Simulation summary

Q: What does WC give for the Co-Pt-Cu compound CoPt2Cu3 [#47] (remark: doubtful: it includes the strain energy of another functional's geometry)?
A: The formation energy is -0.1 eV atom⁻¹.

Task: estimate the PET-OMat-S (machine-learned potential) result for yttrium silicide (Y3Si) [#166].
Answer: formation energy -0.2 eV atom⁻¹

Task: estimate the hybrid DFT (HSE06) result for CaPbGe2O6 [#225].
Answer: formation energy -1.8 eV atom⁻¹

Q: What does rev-vdW-DF2 give for silver gold gallium oxide (AgAuGa2O4) [#5]?
A: The formation energy is -1.1 eV atom⁻¹.

Task: estimate the SevenNet-l3i5+D3(BJ) (machine-learned potential) result for indium aluminum phosphide (In2Al3P5) [#160].
Answer: formation energy -0.4 eV atom⁻¹

Task: estimate the DFT (r2SCAN) result for Ta5Mn4Fe [P4/mmm].
Answer: formation energy -0.1 eV atom⁻¹

Q: What does DFT (r2SCAN) give for the Ta-W compound TaW3 [#71]?
A: The formation energy is -0.1 eV atom⁻¹.

Q: What does MS0 give for ULa2O6 [P-3m1]?
A: The formation energy is -3.5 eV atom⁻¹.

Q: What does DFT-PBEsol give for CrSn12 [Im-3]?
A: The formation energy is 0.1 eV atom⁻¹.

Task: estimate the N12 result for Nb3Ru4Zn [R-3m].
Answer: formation energy -0.3 eV atom⁻¹

Task: estimate the PET-OMat-S (machine-learned potential) result for mercury manganese telluride (HgMnTe2) [#156] (remark: not the ground state).
Answer: formation energy -0.1 eV atom⁻¹

Task: estimate the PET-MAD-S 1.6+D3(BJ) (machine-learned potential) result for C6Cl4S4 [#14].
Answer: formation energy 0.1 eV atom⁻¹

Q: What does PET-MAD-S 1.6 (machine-learned potential) give for indium aluminum sulfide (InAlS3) [#194]?
A: The formation energy is -0.9 eV atom⁻¹.

Task: estimate the DFT (r2SCAN) result for the Sc-Rh-Au-Sn compound ScRhAuSn [#119].
Answer: formation energy -0.7 eV atom⁻¹

Q: What does hybrid DFT (HSE06) give for AuSn [P21/m] (remark: doubtful: it includes the strain energy of another functional's geometry)?
A: The formation energy is -0.1 eV atom⁻¹.
When AuSn (hexagonal, P63/mmc) is measured, the formation enthalpy is -30.5 kJ/mol, or -0.158 eV/atom (298 K).

Q: What does DFT (r2SCAN) give for the Hf-Co-Sn compound HfCo2Sn [#131] (remark: doubtful: it includes the strain energy of another functional's geometry)?
A: The formation energy is -0.2 eV atom⁻¹.

Task: estimate the MACE-MPA-0 (machine-learned potential) result for the Mn-Fe-Al compound MnFe5Al4 [#123].
Answer: formation energy -0.3 eV atom⁻¹

Task: estimate the hybrid DFT (HSE06) result for barium strontium cadmium telluride (Ba2SrCdTe4) [#74] (Imma order with 46% unlike pairs).
Answer: formation energy -1.5 eV atom⁻¹

Task: estimate the optB88-vdW result for nickel monoaluminide [#59] (remark: doubtful: it includes the strain energy of another functional's geometry).
Answer: formation energy -0.6 eV atom⁻¹
When NiAl (β′, Pm-3m) is measured, the formation enthalpy is -118 kJ/mol (298 K).

Q: What does r2SCAN+rVV10 give for calcium hafnium titanium oxide (Ca4Hf3TiO11) [#6] (remark: doubtful: it includes the strain energy of another functional's geometry)?
A: The formation energy is -3.5 eV atom⁻¹.

Task: estimate the PET-MAD-S 1.6+D3(BJ) (machine-learned potential) result for C4H5BrClN3 [#2].
Answer: formation energy -0.2 eV atom⁻¹

Task: estimate the MS-PBEl result for NbZrN2 [P-6m2].
Answer: formation energy -1.3 eV atom⁻¹

Q: What does DFT (r2SCAN) give for the Ta-Mo-Co-Rh compound TaMoCo5Rh [#123] (remark: doubtful: a missing or small moment may come from starting with too little spin, or none)?
A: The formation energy is 0.0 eV atom⁻¹.

Task: estimate the hybrid DFT (HSE06) result for K2CAs2 [#12].
Answer: formation energy 0.0 eV atom⁻¹

Task: estimate the WC result for the Au-Cu compound Au3Cu [#59].
Answer: formation energy 0.0 eV atom⁻¹
When Au3Cu (phase not stated) is measured, the formation enthalpy is -16.1 kJ/mol (298 K).

Task: estimate the GAM result for sodium thallium gold iodide (NaTlAu2I4) [#23] (remark: doubtful: it includes the strain energy of another functional's geometry).
Answer: formation energy -0.7 eV atom⁻¹

Task: estimate the r2SCAN+D3(BJ) result for C10H10Br4N2Zn [#14].
Answer: formation energy -0.3 eV atom⁻¹

Task: estimate the hybrid DFT (HSE06) result for the Cu-Hg compound Cu5Hg [#65].
Answer: formation energy 0.0 eV atom⁻¹

Task: estimate the r2SCAN+SOC result for the Sc-Pd-Al compound ScPd5Al4 [#123].
Answer: formation energy -0.9 eV atom⁻¹

Q: What does r2SCAN+rVV10 give for C3Si [Pmma] (remark: doubtful: it includes the strain energy of another functional's geometry)?
A: The formation energy is 0.4 eV atom⁻¹.

Q: What does DFT (r2SCAN) give for silver hexachlororhenate [#225]?
A: The formation energy is -0.6 eV atom⁻¹.

Task: estimate the rSCAN result for hafnium tin platinum selenide (HfSnPt2Se8) [#10] (remark: doubtful: it includes the strain energy of another functional's geometry).
Answer: formation energy -0.7 eV atom⁻¹